First-principles data

r2SCAN predicts that V_O + H near the interface of amorphous Al2O3 on beta-Ga2O3(-201) (at a depth of 1.4 Å in amorphous Al2O3 from interface 1) (remark: one site in one model; a lower structure may be missing; the passivant doesn't stay bonded at the defect; its depth differs with its charge; not checked against measurements) has a binding energy (positive if bound) relative to interstitial H 5.3 Å into the amorphous Al2O3 (Fermi level at the VBM of β-Ga2O3) of -0.17 eV and a binding energy (positive if bound) relative to interstitial H 5.3 Å into the amorphous Al2O3 (Fermi level at mid-gap of β-Ga2O3) of -0.17 eV. rev-vdW-DF2 gives the band of the torsion of CH3 bonded to three Mo (one mode per cell) at the reacting site after the step Pt(MeCp)Me3 → Pt(MeCp)Me2* + Me* on bare Mo(110) (1.1 nm² cell) (remark: not checked against measurements; other bonds also changed, which the equation doesn't show; the product may have lower forms) a surface-normal component of the infrared intensity per cell of 0.0 km/mol. r2SCAN+rVV10 gives Zn-Sn co-doped wurtzite GaN with 25% Zn and 25% Sn on the cation sites (0 GPa, Ga24Zn12Sn12N48 quasirandom supercell, single configuration) (remark: the gap is narrow, which makes responses unsure) an average Born effective charge of Ga perpendicular to the c axis of 2.71 e, an average Born effective charge of Ga along the c axis of 2.82 e, an average Born effective charge of Zn perpendicular to the c axis of 2.00 e, an average Born effective charge of Zn along the c axis of 2.13 e, an average Born effective charge of Sn perpendicular to the c axis of 3.28 e and an average Born effective charge of Sn along the c axis of 3.54 e. rev-vdW-DF2 predicts that iron cluster (n = 3) on a monolayer MoTe2 support (most stable cluster geometry obtained, surface reaction not included) (remark: the same calculation in r2SCAN+rVV10 missed its lab check; an atom lies within the surface; rests on an intact structure that is metastable against reacting with the surface) has an E/atom above the bulk metal of 2.08 eV and a mean adsorption energy per atom relative to free atoms (positive = exothermic) of 2.95 eV.